Computed values

Calculations on MnTeSe₄ [C2/m, No. 12] with r2SCAN+rVV10 yield a heat of formation of -0.30 eV per atom.